DFT-r2SCAN run on monoclinic Y4Ni2InGe4 (C2/m, #12) finished: number of 4d electrons per yttrium atom in filled states = 2.1, band center ε_4d − E_F of occupied Y states = -2.47 eV, number of 3d electrons per nickel atom in filled states = 8.9, band center ε_3d − E_F of occupied Ni states = -1.95 eV, number of 5s electrons per indium atom in filled states = 1.1, band center ε_5s − E_F of occupied In states = -6.01 eV